Computed values

Formula  Space group  Case  Method  Remark  Result
orthorhombic AlLi₄O₆Ta  Amm2, #38  neutral antisite Al on the Li sublattice (Al_Li) (5-fold site), vs. pure elements, 36 atoms/cell  DFT-PBEsol  doubtful  defect formation enthalpy ΔHf 1.6 eV
Sn2CGe  R3m  -  DFT (LDA)  -  second-order elastic constant C33 180.1 GPa; second-order elastic constant C44 41.42 GPa
orthorhombic Si₄VW  Cmmm, #65  (0 1 0) slab, film thickness 11.7 Å  MACE-MPA-0 (machine-learned potential)  -  surface energy σ 1.9 J/m2
orthorhombic ordered Ga₀.₂₅Al₀.₇₅Sb₀.₂₅As₀.₇₅  Amm2, #38  -  optB88-vdW  doubtful: it includes the strain energy of another functional's geometry  enthalpy of formation -0.4 eV per atom
hexagonal ordered Ta₀.₅Nb₀.₅C  P-6, #174  N-on-C substitution (N_C) (next to 3 Nb and 2 Ta), doped with 16.7% nitrogen  revTPSS  doubtful: the cell's symmetry or starting geometry may have kept it from a lower structure  DOS near EF (about ±0.4 eV) 0.496 states/eV per atom
orthorhombic GeSc₂SeTe₃  Imm2, #44  (0 1 0) slab, film thickness 11.6 Å  DFT (LDA)  -  E_vac − E_CBM 4.4 eV
rhombohedral SSb₂SeTe  R3m, #160  2D sheet, 2-layer  PBEsol+D3  doubtful  ionisation energy 4.8 eV
MnFeNi2  I-4m2  -  DFT-PBE  -  enthalpy of formation 0.0 eV per atom
Ta3Mo3N4  P4mm  (110) surface, 4.3 Å film  DFT (r2SCAN)  -  DOS near EF (about ±0.2 eV) 0.867 states/eV per atom
MnP-type platinum silicide  -  (0 1 0) slab, film thickness 7.2 Å  DFT-PBE  doubtful: it includes the strain energy of another functional's geometry  surface energy σ 1.4 J/m2
tetragonal O₄TiV  P-42₁m, #113  (1 0 0) slab, film thickness 6.8 Å  MACE-MPA-0 (machine-learned potential)  -  surface energy σ 0.7 J/m2
zinc-blende SiGe  F-43m  (110) surface, 17.7 Å film, hydrogen-capped  DFT-PBEsol  -  calculated direct band gap 0.734 eV